DFT-PBE gives the (110) surface of CoPdGeSi (P4mm) (4.6 Å film) a work function of 4.80 eV.
DFT-PBE gives TiMo₂IrO₈ (P2/m, No. 10) a volume of 11.2 Å³ per atom.
PBE+D3(BJ) predicts that an isolated sheet of α-AgF₂ (2 layers) has a cleavage energy of 0.51 J/m².
DFT-PBEsol predicts that WMoO₄ (010) (Cmmm, No. 65) (10.5 Å film) has a surface energy of 1.55 J/m².
DFT-PBEsol gives Mo substituting for Ti in Zr2TiN3 (P-3m1) (1 in 4) a lattice constant a of 3.159 Å, a lattice constant c of 7.643 Å, a mean distance from the doped site to its 6 nearest neighbours of 2.208 Å and a change in volume per atom of 0.180 %.
DFT-HSE06 predicts that NaCl-type SrO (110) (7.2 Å film) has a computed band gap of 2.83 eV. As measured, bulk SrO (NaCl type, Fm-3m) has a band gap of 6.0 eV (approximate).
DFT-PBE predicts that neutral antisite germanium on the silicon sublattice in GeSiCSn (R3m, No. 160) (under -2% of biaxial strain in the (0001) plane (on the ordered crystal's own axes), 28-atom cell) has a density of states within about 0.4 eV of the Fermi level of 0.077 states/eV per atom.
r²SCAN+rVV10 predicts that SnBiSbTe₄ (R3m, No. 160) (remark: doubtful: it includes the strain energy of another functional's geometry) has a formation energy of -0.23 eV per atom.
PBE+D3(BJ) predicts that neutral antisite gallium on the selenium sublattice in Ga₄SeS₃ (P3m1, No. 156) (32-atom cell) (remark: doubtful: the moment doesn't fit the electron count, so bands are partly filled on this k-mesh) has a net spin moment of the cell of 0.555 μB and a largest spin moment on one atom of 0.040 μB.
DFT (LDA) predicts that TiMoS₄ (Pm, No. 6) has a formation energy of -1.19 eV per atom.
PW91 predicts that BeZnO₂ (P3m1, No. 156) has a computed smallest direct gap of 2.248 eV.
LDA (VWN) predicts that a (001)-cut slab of NaTl (about 8 Å thick, with Rb for the outermost Na) has a density of states within about 0.2 eV of the Fermi level of 0.736 states/eV per atom.
DFT-PBEsol gives Na substituting for Ag (3-fold site) in Ag5Pb2O6 (P-31m) (1 in 10) a density of states within about 0.4 eV of the Fermi level of 0.111 states/eV per atom.
DFT-PBE gives A15 Ta₃Sn a formation energy of -0.03 eV per atom.
DFT-r2SCAN gives a (010)-oriented surface of scotlandite (PbSO₃) (5.3 Å film) a computed smallest direct gap of 3.830 eV.
DFT-PBE gives Ir₂Pd (I4/mmm, No. 139) a volume of 14.8 Å³ per atom.